DFT results

[harmonic transition-state theory on rev-vdW-DF2] loss of one H atom from adsorbed SiHF3 to the Mo(321) surface, leaving SiF3* and H* (remark: this method missed its lab check on barriers; the path may rise further; it probably has a faster way to split; only an estimate, as no saddle converged): log10(kf/s⁻¹) at 200 °C = 10.7, log10(kf/s⁻¹) at 300 °C = 10.9, log10(kf/s⁻¹) at 400 °C = 11.1, log10 of the backward rate constant in site⁻¹ s⁻¹ at 300 °C and unit coverages = -4.3, reactive sticking coefficient at 300 °C (log10) = -1.6
[harmonic transition-state theory on optB88-vdW//rev-vdW-DF2] reaction Ru(C2H5)Cp(CO)2* → RuCp(CO)2* + C2H5* on Ru(0001) precovered with 3.1 C2H5 per nm², 1.59 nm² of surface per periodic cell (remark: the same calculation in rev-vdW-DF2 missed its lab check on clean surfaces' barriers; the barrier may be too high, as the path starts above the reactants' lowest state; may be too fast, as any rise to the separated fragments isn't counted): log10(kf/s⁻¹) at 200 °C = 6.6, log10(kf/s⁻¹) at 300 °C = 7.8, log10(kf/s⁻¹) at 400 °C = 8.6, log10(sr) at 300 °C, with sr the reactive sticking coefficient without blocking by the layer = 0.0